Computed values

Compound	System	Functional	Remark	Initial-state O 1s binding-energy shift (relative to its element's mean in the defect-free film) [eV]	Initial-state O 1s binding-energy shift (relative to the same atom without the defect) [eV]
amorphous mixed oxide of indium, gallium and zinc in the atomic proportions 1:3:2	O atom (bonded to 1 Ga and 2 Zn; 2.34 Å from the defect) at interstitial H (charge -1; as H on metal; nearest metals Zn at 1.6 Å, Ga at 1.9 Å, Ga at 2.7 Å, Zn at 2.7 Å and Zn at 3.6 Å)	DFT-r2SCAN	not checked against measurements; a learned potential made the glass; usually not the lowest form at this charge; without the cell's charged background, about 0.2 eV higher per unit of positive charge; with the core hole its sign may differ	-0.71	-0.52
amorphous mixed oxide of indium, gallium and zinc in the atomic proportions 2:1:3	O atom (bonded to 3 In and 1 Zn; 3.76 Å from the defect) (the lower in shift of 2 such) at interstitial H (charge -1; as a hydroxyl; nearest metals Zn at 2.3 Å, Zn at 2.4 Å, Ga at 2.7 Å, Zn at 2.9 Å and Ga at 3.0 Å)	DFT-r2SCAN	not checked against measurements; a learned potential made the glass; it may ionize in a larger cell; metals trap two of the electrons, and in HSE06 such forms are almost never as stable as charge +1; without the cell's charged background, about 0.2 eV higher per unit of positive charge; with the core hole its sign may differ	-0.36	0.13
amorphous mixed oxide of indium, gallium and zinc in the atomic proportions 10:1:1	O atom (bonded to 4 In; 3.88 Å from the defect) at an O vacancy (charge +2; the missing O was bonded to 2 In and 1 Ga; nearest metals Ga at 2.1 Å, In at 2.4 Å, In at 2.4 Å, Zn at 2.9 Å and In at 3.5 Å)	DFT-r2SCAN	not checked against measurements; a learned potential made the glass; without the cell's charged background, about 0.2 eV higher per unit of positive charge; with the core hole its sign may differ	0.30	0.09
amorphous mixed oxide of indium, gallium and zinc in the atomic proportions 2:3:1	O atom (bonded to 2 In and 1 Ga; 2.77 Å from the defect) at an O vacancy (charge 0; the missing O was bonded to 1 In, 1 Ga and 2 Zn; nearest metals Ga at 1.3 Å, Zn at 1.8 Å, Zn at 1.9 Å, In at 2.4 Å and In at 3.3 Å)	DFT-r2SCAN	not checked against measurements; a learned potential made the glass; with the core hole its sign may differ	-0.36	0.02
amorphous In-Ga-Zn oxide (In:Ga:Zn = 3:1:1)	O atom (bonded to 2 In and 1 Ga; 3.24 Å from the defect) at an O vacancy (charge 0; the missing O was bonded to 4 In; nearest metals In at 1.8 Å, In at 2.1 Å, In at 2.4 Å, In at 2.6 Å and In at 3.8 Å)	DFT-r2SCAN	not checked against measurements; a learned potential made the glass; with the core hole its sign may differ	-0.14	-0.18
non-crystalline In-Ga oxide of metal composition In:Ga = 1:2	O atom (bonded to 1 In and 2 Ga; 3.06 Å from the defect) at an O vacancy holding one H (charge -1; as H on metal; the missing O was bonded to 2 In and 1 Ga; nearest metals In at 1.6 Å, Ga at 1.8 Å, In at 2.5 Å, Ga at 3.1 Å and Ga at 3.3 Å)	DFT-r2SCAN	not checked against measurements; a learned potential made the glass; metals trap two of the electrons, and in HSE06 such forms are almost never as stable as charge +1; without the cell's charged background, about 0.2 eV higher per unit of positive charge; with the core hole its sign may differ	0.23	0.04
amorphous mixed oxide of indium, gallium and zinc in the atomic proportions 3:2:1	O atom (bonded to 2 Ga and 1 Zn; 3.32 Å from the defect) at an O vacancy (charge +2; the missing O was bonded to 2 In, 1 Ga and 1 Zn; nearest metals Ga at 2.0 Å, In at 2.1 Å, Zn at 2.2 Å, In at 2.2 Å and In at 3.4 Å)	DFT-r2SCAN	not checked against measurements; a learned potential made the glass; without the cell's charged background, about 0.2 eV higher per unit of positive charge; with the core hole its sign may differ	0.43	0.14
non-crystalline Ga-Zn oxide of metal composition Ga:Zn = 2:1	O atom (bonded to 2 Ga and 1 Zn; 3.97 Å from the defect) at an O vacancy with one H 2.5 Å away (charge -1; as H on metal; the missing O was bonded to 2 Ga and 2 Zn; the metals nearest to the vacant site are Zn at 1.6 Å, Ga at 2.1 Å, Ga at 2.2 Å, Zn at 2.4 Å and Ga at 3.6 Å)	DFT-r2SCAN	not checked against measurements; a learned potential made the glass; metals trap two of the electrons; without the cell's charged background, about 0.2 eV higher per unit of positive charge; with the core hole its sign may differ	0.07	0.03